Computed values

Compound, System, Functional, Remark, "EB(Ga 2p) − ⟨EB(Ga 2p, defect-free film)⟩ [eV]"
amorphous InGaZnO4, "Ga atom (with a share of the trapped electrons; neighbours O at 1.88, 1.99, 2.09 and 2.11 Å; nearest metal Zn at 2.41 Å; 4.67 Å from the defect) at interstitial H (charge -1; as a hydroxyl; nearest metals Zn at 2.5 Å, Zn at 2.6 Å, In at 2.6 Å, In at 2.8 Å and Ga at 2.9 Å)", HSE06 ΔSCF on r²SCAN geometries, "not checked against measurements; a learned potential made the glass; metals trap two of the electrons, and in HSE06 such forms are almost never as stable as charge +1; includes a lasting rearrangement of the glass; without the cell's charged background, about 0.2 eV higher per unit of positive charge", -0.67
amorphous Ga2O3, "Ga atom (with a share of the trapped electrons; neighbours O at 1.91, 2.03, 2.05 and 2.11 Å; nearest metal Ga at 2.41 Å; 4.09 Å from the defect) at interstitial H (charge -1; as a hydroxyl; nearest metals Ga at 2.5 Å, Ga at 2.6 Å, Ga at 2.6 Å, Ga at 2.7 Å and Ga at 3.0 Å)", r²SCAN ΔSCF, "not checked against measurements; a learned potential made the glass; metals trap two of the electrons, and in HSE06 such forms are almost never as stable as charge +1; without the cell's charged background, about 0.2 eV higher per unit of positive charge", -0.38